When orthorhombic SrB2Te4 [Cccm, #66] is calculated with DFT-PBEsol, the lowest Γ-point phonon frequency excluding acoustic modes (imaginary reported as negative) is 39.13 cm^-1, the κ_l,avg (300 K) is 2.479 W/m·K and the mean κ_lat of the monoisotopic crystal at T = 300 K is 2.584 W/m·K.
When LaPdGa [Imm2] is calculated with DFT-PBEsol, the bulk elastic modulus is 85 GPa.
We ran PBEsol+U on Cu2CdGeSSe3 [Cm] (at 4 GPa) and found that its calculated electronic band gap is 0.5 eV.
We ran DFT-r2SCAN on tetragonal Sr2Ca2SbBiO [I4mm, #107] (+2% uniaxial deformation along [001]) (remark: doubtful: two programs disagree under PBEsol) and found that its static k value is 20.
We ran DFT-PBEsol on rhombohedral MgY2GeO6 [R-3, #148] (remark: doubtful) and found that its hole effective mass m_h* harmonically averaged over directions is 1.108 m₀.
When RbKBr2 [Fm-3m] is calculated with DFT-r2SCAN, the V/N is 33 A^3/atom.
When cubic ZrVCr4 [F-43m, #216] is calculated with DFT (LDA), the DOS within ~0.4 eV of E_F is 0.910 states/eV per atom, the arithmetic mean of the Voigt and Reuss shear moduli is 62.57 GPa, the Young's modulus (Voigt–Reuss–Hill average) is 172.3 GPa, the maximum zone-centre phonon frequency ω_max of the modelled cell is 422.0 cm^-1, the mixing energy relative to ZrCr2 and VCr2 in the Fd-3m structure is 26.07 meV/atom and the Poisson's ratio ν_H in the Hill approximation is 0.377.
When tetragonal Ba5In [P4/mmm, #123] ((100) plane strained biaxially by +2.4%, remaining dimensions unchanged) is calculated with MACE-MPA-0 (machine-learned potential), the strain energy E_s is 5.495 meV/atom and the avg. in-plane stress (+ = tension) is 0.629 GPa.
We ran DFT-PBEsol on tetragonal CoCuSn2 [I-4m2, #119] and found that its V/N is 16 A^3/atom.
We ran DFT-r2SCAN on orthorhombic BaAg2P4 [Fddd, #70] (remark: without LO-TO splitting) and found that its ω_max(Γ) is 448 cm^-1.
We ran vdW-DF3-opt1 on monoclinic In4TeSe2S [Cm, #8] (-3% (100) biaxial strain) and found that its calculated electronic band gap is 0.8 eV.
We ran MACE-MPA-0 (machine-learned potential) on orthorhombic ZrPdIn [Cmcm, #63] and found that its V/N is 20 A^3/atom.